Simulation summary

- Ba3Ge2O4 (R-3m): r2SCAN+rVV10 magnetic moment per atom 0.00 μ_B/atom